First-principles data

NiCuAl₂ [Cm], neutral nickel-on-aluminum antisite defect (next to 9 Al and 3 Ni), 36-atom cell, μ_i = μ_i(pure element) by r2SCAN+rVV10 → defect formation energy -0.3 eV
LaBiO₃ [P2₁/c], neutral oxygen interstitial, 40-atom cell, μ_i = μ_i(pure element) by DFT (LDA) (remark: doubtful: it includes the strain energy of another functional's geometry) → defect formation energy 0.0 eV
K₂P₃ [Fmmm], neutral phosphorus vacancy (4-fold site), supercell of 30 atoms, under phosphorus-rich conditions by PET-OMat-S (machine-learned potential) → defect formation energy 0.7 eV
FrRbSb3 [Fmmm], neutral Fr-on-Rb antisite, 30-atom cell, from the pure elements by r2SCAN+D4+SOC → defect formation energy 0.0 eV